First-principles data

gaseous SbCl3(SMe2), name: trichloro(dimethyl sulfide)antimony
functional: ωB97X-D3(BJ)
largest Cl-Sb-S angle: 170 degrees